First-principles data

When the gas-phase reaction LaCl3(OH2) → LaCl3 + H2O is calculated with PBE0-D3(BJ) (remark: not checked against measurements), the bond dissociation enthalpy at 298 K is 91.6 kJ/mol and the ΔS(298 K, 1 bar) for the reaction is 126 J/(mol K).